Calculations on cubic YScIr$_{6}$B (F$\bar{4}$3m) with PBEsol+SOC yield a density of states N(E) averaged over approximately E$_{F}$ ± 0.4 eV of 0.591 states/eV per atom.
With rVV10, we obtain for a neutral vacancy on the selenium sublattice (site 1 of 3) in orthorhombic TaW$_{3}$S$_{2}$Se$_{6}$ (Pmm2) (supercell of 24 atoms) a density of states N(E) averaged over approximately E$_{F}$ ± 0.4 eV of 0.414 states/eV per atom.
Calculations on La2FeZnO6 (R-3) with r2SCAN (remark: doubtful: the cell's symmetry or starting geometry may have kept it from a lower structure) yield a density of states N(E) averaged over approximately E$_{F}$ ± 0.4 eV of 0.150 states/eV per atom and a spin polarization near the Fermi level of 96.68 %.
With TASK, we obtain for a neutral In vacancy in Ta2Ru3In (P4/mmm) (24-atom cell) a density of states N(E) averaged over approximately E$_{F}$ ± 0.4 eV of 0.528 states/eV per atom.
Calculations on a neutral Zr vacancy (site 3 of 3) in Zr3Nb3C2N4 (P4mm) (48-atom cell) with PBEsol yield a density of states N(E) averaged over approximately E$_{F}$ ± 0.4 eV of 0.324 states/eV per atom.
Calculations on a neutral W vacancy (site 3 of 3) in W3Rh5 (Amm2) (32-atom cell) with r2SCAN yield a density of states N(E) averaged over approximately E$_{F}$ ± 0.4 eV of 0.763 states/eV per atom.
With HSE06, we obtain for orthorhombic HfCoSi (Pnma) a density of states N(E) averaged over approximately E$_{F}$ ± 0.4 eV of 0.488 states/eV per atom.
With PBEsol, we obtain for tungsten-site manganese (6-fold site) in hexagonal HfW$_{2}$ (P6$_{3}$/mmc) (1 out of 24) a density of states N(E) averaged over approximately E$_{F}$ ± 0.4 eV of 0.537 states/eV per atom.
Calculations on a neutral Be vacancy (site 1 of 2) in C14 Be2W (P63/mmc) (36-atom cell) with PBEsol yield a density of states N(E) averaged over approximately E$_{F}$ ± 0.4 eV of 0.293 states/eV per atom.
With r2SCAN, we obtain for a neutral phosphorus antisite on the aluminum site (site 4 of 4) in trigonal Ga$_{2}$Al$_{4}$N$_{5}$P (P3m1) (supercell of 36 atoms) a density of states N(E) averaged over approximately E$_{F}$ ± 0.4 eV of 0.051 states/eV per atom.
Calculations on orthorhombic Sc$_{2}$RhGa$_{8}$ (Cmmm) with r²SCAN+D3(BJ) yield a density of states N(E) averaged over approximately E$_{F}$ ± 0.4 eV of 0.297 states/eV per atom.
With HSE06, we obtain for tetragonal CaNbGe (I4/mmm) a density of states N(E) averaged over approximately E$_{F}$ ± 0.4 eV of 0.509 states/eV per atom.